gas-phase protonolysis TS for RhCl3 + CH3SH → Rh(CH3S)Cl2 + HCl, S = 1 pathway by ωB97X-D3(BJ) → absolute value of the imaginary frequency 268 cm^-1, q_Hirshfeld (first reactant fragment) -0.14 e, integrated spin density on the atoms of reactant 1 2.03
gas-phase protonolysis TS for Ga(CH3)2Cl + HCl → Ga(CH3)Cl2 + CH4, S = 0 pathway by ωB97X-D3(BJ) → absolute value of the imaginary frequency 1052 cm^-1, q_Hirshfeld (first reactant fragment) 0.03 e
activated complex through which RuHCl(CO)3 and SiH4 exchange ligands in the gas phase to form RuH2(CO)3 and SiH3Cl, S = 0 pathway by ωB97X-D3(BJ) → absolute value of the imaginary frequency 257 cm^-1, Ru–Si distance for the extra bond between the two reactants 2.82 Å, Ru-Si MBO (additional reactant–reactant bond) 0.29, q_Hirshfeld (first reactant fragment) 0.08 e
transition state of the gas-phase protolysis Ir(acac)(CO)2 + CH3SH → Ir(CH3S)(CO)2 + Hacac, singlet path; Hacac: acetylacetone (enol), acac: acetylacetonate by ωB97X-D3(BJ) → absolute value of the imaginary frequency 847 cm^-1, q_Hirshfeld (first reactant fragment) -0.11 e
gas-phase protonolysis TS for WCl5 + CH3C(O)OH → W(CH3C(O)O)Cl4 + HCl, doublet pathway by ωB97X-D3(BJ) → absolute value of the imaginary frequency 143 cm^-1, q_Hirshfeld (first reactant fragment) -0.07 e, integrated spin density on the atoms of reactant 1 1.01
gas-phase protonolysis transition state [WOCl4 + CH3C(O)OH → WO(CH3C(O)O)Cl3 + HCl], S = 0 pathway by ωB97X-D3(BJ) → absolute value of the imaginary frequency 43 cm^-1, q_Hirshfeld (first reactant fragment) 0.02 e
gas-phase abstraction TS connecting the reactants SnCl2 + CH3 to the products SnCl + CH3Cl, doublet pathway by ωB97X-D3(BJ) → absolute value of the imaginary frequency 753 cm^-1, Sn–C distance for the extra bond between the two reactants 4.13 Å, Sn-C MBO (additional reactant–reactant bond) 0.21, q_Hirshfeld (first reactant fragment) -0.07 e, integrated spin density on the atoms of reactant 1 0.52
the transition state of the gas-phase protolysis Zn(C2H5)(OH) + H2O → Zn(OH)2 + C2H6, singlet path by ωB97X-D3(BJ) → absolute value of the imaginary frequency 1434 cm^-1, Zn–H distance for the extra bond between the two reactants 1.82 Å, Zn-H MBO (additional reactant–reactant bond) 0.14, q_Hirshfeld (first reactant fragment) 0.12 e
transition state of the gas-phase oxygen transfer Ir(C2H4)(acac) + N2O → IrO(C2H4)(acac) + N2, singlet path; acac: acetylacetonate by ωB97X-D3(BJ) (remark: spin-contaminated) → absolute value of the imaginary frequency 1294 cm^-1, r(Ir-N) for the shorter additional inter-reactant bond 2.86 Å, Mayer BO (Ir-N, shorter additional reactant–reactant bond) 0.15, Ir–N bond length for the longer additional bond between the two reactants 3.67 Å, Ir-N Mayer bond index for the longer of the additional bonds between the reactant fragments 0.15, q_Hirshfeld (first reactant fragment) 0.07 e
transition state of the gas-phase protolysis SiF(CH3)2(N(CH3)2) + HF → SiF2(CH3)(N(CH3)2) + CH4, S = 0 pathway by ωB97X-D3(BJ) → absolute value of the imaginary frequency 883 cm^-1, Si–H distance for the extra bond between the two reactants 1.82 Å, Si-H MBO (additional reactant–reactant bond) 0.14, q_Hirshfeld (first reactant fragment) 0.10 e
saddle point for cleavage of the Y-O bond of the Y(OH)F(H2O)-OY(OH)2(H2O) model cluster of Y2O3 by H2O, in aqueous solution, 3 further explicit waters, in pure water, hydrolysis; at this point: Y-O breaks by B3LYP-D4/C-PCM → absolute value of the imaginary frequency 120 cm^-1
transition state of the gas-phase abstraction Al(N(CH3)2)3 + CH3 → Al(CH3NCH2)(N(CH3)2)2 + CH4, doublet pathway by ωB97X-D3(BJ) → absolute value of the imaginary frequency 1464 cm^-1, q_Hirshfeld (first reactant fragment) 0.06 e, integrated spin density on the atoms of reactant 1 0.45